Simulation summary

| Formula | Space group | Case | Theory | Density of states N(E) averaged over approximately EF ± 0.4 eV [states/eV per atom] |
|---|---|---|---|---|
| TaNbC2 (tantalum niobium carbide) | P-1 | neutral C vacancy defect (VC) (site 2 of 5), 32-atom host supercell | HSE03 | 0.307 |